crystal, case, method, remark, result
solution-phase reaction CH3C(O)OOH + SiF(OH)(GeH3)2 → CH3COOH + SiF(OH)(GeH3)(OGeH3) (solvent: water), "undissociated solutes at 1 mol L⁻¹ in pure water, no explicit solvent molecules", r2SCAN-D4/SMD//B3LYP-D4, checked against only a few measurements, ΔG_rxn at 25 °C -459.7 kJ mol⁻¹
the aqueous reaction H3PO4 + SiH(OH)(GeH3)2 → H2O + P(O)(OH)2(OSiH(GeH3)2), "undissociated molecules at 1 mol/L in pure water, no explicit solvent", LC-ωPBE-D3(BJ)/SMD//B3LYP-D4, checked against only a few measurements, ΔG_rxn at 25 °C -1.7 kJ mol⁻¹
reaction HF + B(NH2)2(NHB(NH2)2) → BF(NH2)2 + B(NH2)3 in aqueous solution, "undissociated solutes at 1 mol L⁻¹ in pure water, no explicit solvent molecules", ωB97M-V/C-PCM//B3LYP-D4, checked against only a few measurements, ΔG_rxn at 25 °C -73.0 kJ mol⁻¹
the aqueous reaction H5FO9Si6 (SMILES F[Si]12O[SiH]3O[SiH]4O[SiH](O3)O[SiH](O[SiH](O4)O1)O2) + H3PO4 → H8FO13PSi6 (SMILES O=P(O)(O)O[Si]1(F)O[SiH]2O[SiH]3O[SiH](O)O[SiH](O3)O[SiH](O2)O1), "undissociated molecules at 1 mol/L in pure water, no explicit solvent", r2SCAN-D4/SMD//B3LYP-D4, checked against only a few measurements, ΔG_rxn at 25 °C 20.0 kJ mol⁻¹
aqueous reaction HF + SiF3(C(SiH3)3) → SiF4 + SiH3(CH(SiH3)2), "undissociated solutes at 1 mol L⁻¹ in pure water, no explicit solvent molecules", ωB97M-V/C-PCM//B3LYP-D4, checked against only a few measurements, ΔG_rxn at 25 °C -95.2 kJ mol⁻¹
the aqueous reaction SiF3(SiF3) + H2O2 → SiF3(OSiF3) + H2O, "undissociated molecules at 1 mol/L in pure water, no explicit solvent", ωB97M-V/C-PCM//B3LYP-D4, checked against only a few measurements, ΔG_rxn at 25 °C -585.2 kJ mol⁻¹
solution-phase reaction SiF3(NHCH3) + H2O → CH3(NH2) + SiF3(OH) (solvent: water), "undissociated solutes at 1 mol L⁻¹ in pure water, no explicit solvent molecules", LC-ωPBE-D3(BJ)/SMD//B3LYP-D4, checked against only a few measurements, ΔG_rxn at 25 °C -33.9 kJ mol⁻¹
solution-phase reaction H3PO4 + Hf(OH)3(NHHf(OH)3) → P(O)(OH)2(OHf(OH)3) + Hf(OH)3(NH2) (solvent: water), "undissociated solutes at 1 mol L⁻¹ in pure water, no explicit solvent molecules", r2SCAN-D4/SMD//B3LYP-D4, checked against only a few measurements, ΔG_rxn at 25 °C -87.4 kJ mol⁻¹
solution-phase reaction H2O2 + Al(OH)2(NH2)(H2O) → Al(OH)2(ONH2)(H2O) + H2O (solvent: water), "undissociated solutes at 1 mol L⁻¹ in pure water, no explicit solvent molecules", ωB97M-V/SMD//B3LYP-D4, checked against only a few measurements, ΔG_rxn at 25 °C -91.8 kJ mol⁻¹; electronic reaction energy -111.2 kJ mol⁻¹
aqueous reaction HOCl + H16Si10 (SMILES [SiH2]1[SiH]2[SiH2][SiH]3[SiH2][SiH]1[SiH2][SiH]([SiH2]2)[SiH2]3) → HCl + H16OSi10 (SMILES O1[SiH2][SiH]2[SiH2][SiH]3[SiH2][SiH]1[SiH2][SiH]([SiH2]2)[SiH2]3), "undissociated solutes at 1 mol L⁻¹ in pure water, no explicit solvent molecules", r2SCAN-D4/SMD//B3LYP-D4, checked against only a few measurements, ΔG_rxn at 25 °C -371.3 kJ mol⁻¹
aqueous reaction Si(CH3)2(OSiH3)(CH=CH2) + HF → SiF(CH3)2(CH=CH2) + SiH3(OH), "undissociated solutes at 1 mol L⁻¹ in pure water, no explicit solvent molecules", ωB97M-V/C-PCM//B3LYP-D4, checked against only a few measurements, ΔG_rxn at 25 °C -31.7 kJ mol⁻¹
solution-phase reaction H2O + Ge(OH)3(NHGeF3) → Ge(OH)3(NH2) + GeF3(OH) (solvent: water), "undissociated solutes at 1 mol L⁻¹ in pure water, no explicit solvent molecules", LC-ωPBE-D3(BJ)/SMD//B3LYP-D4, checked against only a few measurements, ΔG_rxn at 25 °C -2.9 kJ mol⁻¹